Computed values

compound & theory & d(Mo–N) at the transition state for the bond being cleaved [Å] & magnitude of the imaginary frequency at the transition state in the rigid-slab approximation [cm-1] & net adsorbate charge at the transition state from Bader analysis [e] & zero-point energy correction to the forward activation energy [eV] \\
\hline
Mo(NH3)P(PF3)3* dissociation to MoP(PF3)3* + NH3* on β-Mo2N(001) (Mo/N termination) & rev-vdW-DF2 & 2.75 & 198 & -1.12 & -0.06 \\